At the r2SCAN with HSE06's shift level, non-crystalline Ta2O5-SrO (molar ratio 44.9:55.1) (remark: a learned potential made the glass) shows a theoretical Tauc gap of 4.96 eV and a refractive index at 633 nm of 1.960.
At the r2SCAN with HSE06's shift level, non-crystalline Al2O3-SrO (molar ratio 41.8:58.2) (remark: a learned potential made the glass) shows a theoretical Tauc gap of 5.04 eV and a refractive index at 633 nm of 1.684.
According to r2SCAN+rVV10, non-crystalline Te70Ga23Sb7 (remark: a learned potential made the glass) has a density of 5.525 g/cm³, a Young's modulus of 24.6 GPa, a mean coordination of 2.88, a mean bond length of 2.733 Å and a formation energy of -0.151 eV/atom.
According to r2SCAN+rVV10, non-crystalline Se87As8S5 (remark: a learned potential made the glass) has a density of 4.128 g/cm³, a Young's modulus of 11.5 GPa, a mean coordination of 2.08, a mean bond length of 2.358 Å and a formation energy of 0.0691 eV/atom.
At the r2SCAN with HSE06's shift level, amorphous Si57Al31Ca12 oxynitride with 17% N (remark: a learned potential made the glass) shows a theoretical Tauc gap of 5.72 eV and a refractive index at 633 nm of 1.642.
According to r2SCAN, non-crystalline Ta2O5-SiO2-Al2O3 (molar ratio 42.7:38.7:18.5) (remark: a learned potential made the glass) has a static dielectric constant of 11.2.
At the r2SCAN with HSE06's shift level, non-crystalline HfO2-MgO-Nb2O5 (molar ratio 73.8:23.6:2.6) (remark: a learned potential made the glass) shows a theoretical Tauc gap of 4.83 eV and a refractive index at 633 nm of 2.033.
At the r2SCAN level, non-crystalline Al2O3-HfO2-SiO2 (molar ratio 25:47.5:27.5) (remark: a learned potential made the glass) shows a static dielectric constant of 10.9.
At the r2SCAN with HSE06's shift level, non-crystalline ZnO-SiO2 (molar ratio 75:25) (remark: a learned potential made the glass) shows a refractive index at 633 nm of 1.821.
At the r2SCAN with HSE06's shift level, non-crystalline HfO2-Ta2O5-Al2O3 (molar ratio 74.2:13.8:11.9) (remark: a learned potential made the glass) shows a theoretical Tauc gap of 4.93 eV and a refractive index at 633 nm of 2.053.
At the r2SCAN with HSE06's shift level, non-crystalline Se51As49 (remark: a learned potential made the glass; this method failed a lab check: Tauc gap, between like materials) shows a theoretical Tauc gap of 1.38 eV.
According to r2SCAN+rVV10, amorphous Zr38La26Si20Hf16 oxynitride with 50% N (remark: a learned potential made the glass) has a density of 6.100 g/cm³, a Young's modulus of 120 GPa, a mean coordination of the cations of 5.71, a mean bond length of 2.222 Å and a formation energy of -2.54 eV/atom.
According to r2SCAN+rVV10, non-crystalline SiO2-Na2O-B2O3 (molar ratio 67.5:18.5:13.9) (remark: a learned potential made the glass) has a density of 2.263 g/cm³, a Young's modulus of 47.6 GPa, a mean coordination of the cations of 4.22, a mean bond length of 1.871 Å and a formation energy of -2.74 eV/atom.
At the r2SCAN with HSE06's shift level, non-crystalline HfO2-Al2O3-ZrO2 (molar ratio 40.7:19.8:39.5) (remark: a learned potential made the glass) shows a theoretical Tauc gap of 5.48 eV and a refractive index at 633 nm of 2.015.
According to r2SCAN, non-crystalline Ta2O5-HfO2-SiO2 (molar ratio 42.9:30:27.1) (remark: a learned potential made the glass) has a static dielectric constant of 13.2.
At the r2SCAN level, non-crystalline Si0.82Mg0.18O1.44N0.25 (remark: a learned potential made the glass) shows a static dielectric constant of 5.47.
At the r2SCAN level, non-crystalline Hf0.75Al0.25O1.58N0.2 (remark: a learned potential made the glass) shows a static dielectric constant of 17.8.
At the r2SCAN with HSE06's shift level, amorphous Zn54Mg27Al19 oxide (remark: a learned potential made the glass) shows a refractive index at 633 nm of 1.843.
At the r2SCAN level, a-B32Ti30Ta23W15 (remark: a learned potential made the glass) shows a density of 10.56 g/cm³, a mean coordination of 11.7, a mean bond length of 2.671 Å and a formation energy of -0.208 eV/atom.
According to a learned potential, amorphous Si63Mg37 oxynitride with 10% N has a density of 2.584 g/cm³, a number density of 77.56 atoms/nm³ and a mean coordination of the cations of 4.261.
According to r2SCAN with HSE06's shift, amorphous Hf74Si26 oxide (remark: a learned potential made the glass) has a theoretical Tauc gap of 5.72 eV and a refractive index at 633 nm of 1.929.
At the r2SCAN with HSE06's shift level, non-crystalline Ge39Se38Te23 (remark: a learned potential made the glass; this method failed a lab check: Tauc gap, between like materials) shows a theoretical Tauc gap of 0.866 eV.
At the r2SCAN with HSE06's shift level, non-crystalline Te54Si31Sb15 (remark: a learned potential made the glass; this method failed a lab check: Tauc gap, between like materials) shows a theoretical Tauc gap of 1.04 eV.
At the r2SCAN level, non-crystalline SiO2-ZnO (molar ratio 70:30) (remark: a learned potential made the glass) shows a static dielectric constant of 5.47.
According to r2SCAN, non-crystalline Al2O3-TiO2 (molar ratio 61.3:38.7) (remark: a learned potential made the glass) has a static dielectric constant of 12.7.
According to r2SCAN with HSE06's shift, non-crystalline Y2O3 (remark: a learned potential made the glass) has a theoretical Tauc gap of 5.14 eV and a refractive index at 633 nm of 1.982.
At the r2SCAN level, a-Ni67Ta33 (remark: a learned potential made the glass) shows a density of 12.69 g/cm³, a mean coordination of 12.1, a mean bond length of 2.633 Å and a formation energy of -0.153 eV/atom.
According to r2SCAN+rVV10, non-crystalline SnO2-SiO2-ZnO (molar ratio 80:12:8) (remark: a learned potential made the glass) has a density of 6.033 g/cm³, a Young's modulus of 115 GPa, a mean coordination of the cations of 5.58, a mean bond length of 2.030 Å and a formation energy of -1.85 eV/atom.
According to r2SCAN with HSE06's shift, non-crystalline Al2O3-HfO2-TiO2 (molar ratio 43.9:47.5:8.6) (remark: a learned potential made the glass) has a theoretical Tauc gap of 4.23 eV and a refractive index at 633 nm of 1.883.
According to r2SCAN with HSE06's shift, non-crystalline SiO2-MgO-Al2O3-ZrO2 (molar ratio 50.3:24:9.3:16.4) (remark: a learned potential made the glass) has a theoretical Tauc gap of 5.79 eV and a refractive index at 633 nm of 1.658.
According to r2SCAN+rVV10, non-crystalline SnO2-ZnO (44 mol% ZnO, balance SnO2) (remark: a learned potential made the glass) has a density of 6.342 g/cm³, a Young's modulus of 124 GPa, a mean coordination of the cations of 5.26, a mean bond length of 2.047 Å and a formation energy of -1.70 eV/atom.
At the r2SCAN level, amorphous Co59B27Si14 (remark: a learned potential made the glass) shows a density of 7.402 g/cm³, a mean coordination of 11.5, a mean bond length of 2.350 Å and a formation energy of -0.101 eV/atom.